Computed values

crystal  symmetry  system  theory  remark  surface energy [J/m²]
RuCo2Ni3Al6  P2/m  (100) surface, 18.1 Å film  GGA-PBEsol  -  2.2
NpAs2 (neptunium arsenide)  P4/nmm  (100) surface, thickness t = 5.9 Å  PET-OMat-S (machine-learned potential)  -  1.2
Zr4ZnGaC2 (zirconium zinc gallium carbide)  P-6m2  (11-20) surface, thickness t = 8.2 Å  r2SCAN+SOC  doubtful: it includes the strain energy of another functional's geometry  1.8
Cd2ZnS3 (cadmium zinc sulfide)  Pmn2_1  (100) surface, thickness t = 8.0 Å  PET-OMat-S (machine-learned potential)  -  0.3